Computed values

[rVV10] C8H7BrO2 in P-1, P = 8 GPa (remark: doubtful): reciprocal of the direction-averaged inverse hole effective mass = 1.840 m_e
[DFT (PBEsol)] Br3F3K2S in Fmm2 (remark: doubtful): reciprocal of the direction-averaged inverse hole effective mass = 2.181 m_e
[DFT (r2SCAN)] Cu2B2S3Se in P1: reciprocal of the direction-averaged inverse hole effective mass = 0.533 m_e, relative energy taking the C2 atomic ordering with 50% unlike-species pairs as zero = 3.186 meV/atom
[hybrid DFT (HSE06)] BrCs2N3 in P4/mbm (remark: doubtful): reciprocal of the direction-averaged inverse hole effective mass = 3.881 m_e
[DFT (PBEsol)] KHBr2 in R-3m: reciprocal of the direction-averaged inverse hole effective mass = 1.504 m_e, VRH shear modulus G = 1.55 GPa, VRH-averaged elastic modulus E = 4.42 GPa, elastic modulus C11 = 11.11 GPa, elastic modulus C12 = 8.08 GPa
[hybrid DFT (HSE06)] Sr2AlNbO6 in Fm-3m, +3% biaxial strain in the (001) plane, other dimensions held (remark: doubtful): reciprocal of the direction-averaged inverse hole effective mass = 1.179 m_e
[r2SCAN+rVV10] SnZnS2 in P63mc: reciprocal of the direction-averaged inverse hole effective mass = 0.649 m_e
[WC] Na2InBS4 in I-4: reciprocal of the direction-averaged inverse hole effective mass = 0.589 m_e
[DFT (r2SCAN)] rock salt zinc oxide in Fm-3m (remark: doubtful): reciprocal of the direction-averaged inverse hole effective mass = 0.779 m_e [experiment: ZnO (P63mc): hole mass 0.59 m_e (overall value)]
[DFT (r2SCAN)] CdPb4Se5 in I4/mmm: reciprocal of the direction-averaged inverse hole effective mass = 0.243 m_e
[DFT (PBEsol)] Br6CdCs2Pd in I4/mmm (remark: doubtful: two programs disagree under PBEsol): reciprocal of the direction-averaged inverse hole effective mass = 1.931 m_e
[rVV10] C20H12I2N4O4 in Cc: reciprocal of the direction-averaged inverse hole effective mass = 1.367 m_e, VRH shear modulus G = 3.29 GPa, VRH-averaged elastic modulus E = 8.99 GPa, Poisson's ratio (Voigt–Reuss–Hill average) = 0.367
[DFT (PBEsol)] BaCdO2 in P4/nmm (remark: doubtful): reciprocal of the direction-averaged inverse hole effective mass = 1.042 m_e
[DFT-LDA] Bi2Si2O7 in C2/m, +1% biaxial strain in the (001) plane: reciprocal of the direction-averaged inverse hole effective mass = 0.865 m_e
[DFT (PBEsol)] LaAgTiO4 in P4/nmm, at 12 GPa: reciprocal of the direction-averaged inverse hole effective mass = 1.090 m_e
[DFT (PBEsol)] BiCa4ClS2 in I4/mmm: reciprocal of the direction-averaged inverse hole effective mass = 0.346 m_e, VRH shear modulus G = 29.31 GPa, VRH-averaged elastic modulus E = 72.45 GPa, elastic modulus C11 = 106.5 GPa, elastic modulus C12 = 16.63 GPa